First-principles data

## Ca7Ge4Cl28 [P-1]
r2SCAN+rVV10 results
volume: 29.6 Å³/atom

## SrCaCoN2 [C2/m]
r²SCAN results
largest atomic moment: 1.63 μB
magnetisation: 0.00 T
lead of parallel spins over the best other order: -177 meV per magnetic atom

## Cd2OSe [I-42d]
r²SCAN results
bulk modulus: 75 GPa

## YZr2Co2NiSb3 [P3m1], temperature: 300
HSE06 results
lattice thermal conductivity in its best direction at 300 K by the Boltzmann equation in HSE06: 13.13 W/(m K)
mean lattice thermal conductivity with one isotope of each element at 300 K by the Boltzmann equation in HSE06: 12.95 W/(m K)
share of the heat-carrying phonons' scattering that is by four-phonon collisions at 300 K by the Boltzmann equation in HSE06: 5.0 %
free path beyond which half of the heat is carried at 300 K by the Boltzmann equation in HSE06: 37.1 nm
lattice thermal conductivity along a at 300 K by the Boltzmann equation in HSE06: 13.13 W/(m K)
lattice thermal conductivity along b at 300 K by the Boltzmann equation in HSE06: 13.13 W/(m K)

## BaRe2Os2B4 [P-4]
r2SCAN, with independent particles results
film's extinction coefficient k at 193 nm: 1.91
film's refractive index n at 193 nm: 1.85
thickness for an optical density of 3 at 193 nm: 56 nm

## Al9O12(NO2)F2 [P-1]
r2SCAN+rVV10 results
energy of formation: -3.07 eV/atom

## V5Mn7Fe4(221) slab [P-43m]
r²SCAN results
surface energy: 2.20 J/m2

## CdGeSb2Te4I2 [P-3m1]
HSE06 results
calculated band gap: 1.02 eV

## CsKAs [P63/mmc]
r²SCAN results
electronic permittivity by r2SCAN: 6.46

## Sc5Ta2B12 [Immm], (110) surface
r²SCAN results
surface energy: 2.83 J/m2

## CuGaSi2P4 [I-4]
HSE06 results
energy of formation: -0.35 eV/atom

## Na2NiC6 [P4/mmm]
HSE06 results
net moment: 0.00 μB/atom

## CdSnP8 [P-1]
r2SCANh results
volume: 22.0 Å³/atom

## Ca5In6Al9 [R-3m]
r²SCAN results
net moment: 0.00 μB/atom

## ZnZrTe [P4/nmm]
r2SCAN+rVV10 results
energy of formation: -0.51 eV/atom

## Hf3CN [Fddd]
r²SCAN results
calculated band gap: 0.00 eV

## Cu3Ga3Al [P-3m1]
PBEsol results
net moment: 0.00 μB/atom

## Zr3B4S [P-6m2]
r²SCAN results
shear modulus: 181 GPa
Young's modulus: 422 GPa

## TaWC2 [P63/mmc]
r²SCAN results
density: 15.11 g/cm³
energy above competing phases: 193 meV/atom
cohesive energy: 8.03 eV/atom
states at Fermi level: 0.44 per eV per atom

## Sr2Al(401) slab [C2/m]
r²SCAN results
work function: 2.43 eV

## Cu2HgSiS4 [I-42m], temperature: 600, bands: hse06, doping: 21
r2SCAN's bands fitted to HSE06's (with spin-orbit coupling) results
band gap of the bands used, in HSE06 with spin-orbit coupling, negative for an overlap: 1.63 eV

## Hf3TiNbN5 [Cm]
PBEsol results
energy of formation: -1.74 eV/atom

## Al2B5 [C2/m]
r²SCAN results
spread of the superconducting gap over the Fermi surface in r2SCAN, with any correction for spin-orbit coupling: 61 %
London penetration depth without defects in r2SCAN, with any correction for spin-orbit coupling: 39 nm
coherence length without defects in r2SCAN, with any correction for spin-orbit coupling: 1080 nm
product of λ and the phonons' mean square energy in r2SCAN, with any correction for spin-orbit coupling: 1954 meV²
logarithmic mean energy of the phonons that couple: 51.3 meV

## Mn3GeO8 [C2/m]
Boltzmann equation in r2SCAN results
remark: without scattering by spins
ratio of the best direction's lattice thermal conductivity to the worst's at 300 K by the Boltzmann equation in r2SCAN: 1.64
lattice thermal conductivity in its worst direction at 300 K by the Boltzmann equation in r2SCAN: 32.57 W/(m K)
mean lattice thermal conductivity in r2SCAN at 300 K: 41.0 W/(m K)